{"compound": "tetragonal Co2 Ni1 Ru1", "space_group": "P4/mmm", "system": "V(Ru)⁰, 32-atom cell, from the pure elements", "method": "DFT (r2SCAN)", "ΔEf [eV]": 1.7}
{"compound": "hexagonal Sb3 Y5", "space_group": "P6₃/mcm", "system": "V(Y)⁰ (8-fold site), 32-atom cell, Sb-rich", "method": "DFT (r2SCAN)", "ΔEf [eV]": -0.9}
{"compound": "Y3Au2Al", "space_group": "P4/mmm", "system": "neutral Al-on-Au antisite, 24-atom cell, from the pure elements", "method": "r2SCAN+SOC", "remark": "doubtful: it includes the strain energy of another functional's geometry", "ΔEf [eV]": 1.1}
{"compound": "orthorhombic C1 Ga1 Hf3", "space_group": "Cmcm", "system": "Hf(Ga)⁰, 30-atom cell, from the pure elements", "method": "DFT (r2SCAN)", "ΔEf [eV]": 2.8}
{"compound": "Mg2IrInO6", "space_group": "R3", "system": "neutral Ir interstitial, 40-atom cell, from the pure elements", "method": "SevenNet-0+D3(BJ) (machine-learned potential)", "remark": "not the ground state", "ΔEf [eV]": 1.6}
{"compound": "tetragonal Al1 As4 B1 Ga2", "space_group": "P4̄2m", "system": "B(As)⁰, 64-atom cell, from the pure elements", "method": "DFT (r2SCAN)", "ΔEf [eV]": 2.8}
{"compound": "orthorhombic Cu5 Pt5 Y2", "space_group": "Pmmm", "system": "Y(Pt)⁰ (next to 4 Cu, 5 Pt and 3 Y), 24-atom cell, from the pure elements", "method": "DFT (r2SCAN)", "ΔEf [eV]": 0.8}
{"compound": "tetragonal Ca2 Pt1 Sr1 Y1", "space_group": "P4/mmm", "system": "Yᵢ⁰, 30-atom cell, from the pure elements", "method": "r2SCAN+D3(BJ)-ATM", "remark": "doubtful: it includes the strain energy of another functional's geometry", "ΔEf [eV]": 0.4}
{"compound": "Pb2SnS2Se", "space_group": "P1", "system": "neutral Sn interstitial, 36-atom cell, from the pure elements", "method": "hybrid DFT (HSE06)", "ΔEf [eV]": 1.8}
{"compound": "rhombohedral Al3 As4 Ga4 P3", "space_group": "R3m", "system": "Pᵢ⁰, 42-atom cell, from the pure elements", "method": "DFT (LDA)", "remark": "doubtful: it includes the strain energy of another functional's geometry", "ΔEf [eV]": 2.5}
{"compound": "orthorhombic Al1 Y4 Zn3", "space_group": "Pmmm", "system": "V(Al)⁰, 32-atom cell, from the pure elements", "method": "SevenNet-l3i5 (machine-learned potential)", "ΔEf [eV]": 1.2}
{"compound": "MgCuIn4", "space_group": "I4/mcm", "system": "neutral Cu vacancy, 24-atom cell, from the pure elements", "method": "r2SCAN+SOC", "ΔEf [eV]": 0.5}
{"compound": "rhombohedral Hf2 Pt1 V3", "space_group": "R3̄m", "system": "Pt(Hf)⁰, 24-atom cell, from the pure elements", "method": "DFT-PBEsol", "ΔEf [eV]": 0.4}
{"compound": "orthorhombic Al1 Au1 Ca1 Sr1", "space_group": "Amm2", "system": "Caᵢ⁰, 24-atom cell, from the pure elements", "method": "hybrid DFT (HSE06)", "remark": "doubtful: it includes the strain energy of another functional's geometry", "ΔEf [eV]": 1.7}
{"compound": "monoclinic O1 Sc3 Zr1", "space_group": "Cm", "system": "V(Zr)⁰ (12-fold site), 30-atom cell, from the pure elements", "method": "DFT (r2SCAN)", "ΔEf [eV]": 2.2}
{"compound": "cubic Cd1 Mn7 O12", "space_group": "Im3̄", "system": "V(O)⁰, 40-atom cell, from the pure elements", "method": "hybrid DFT (HSE06)", "remark": "doubtful: it includes the strain energy of another functional's geometry", "ΔEf [eV]": 2.9}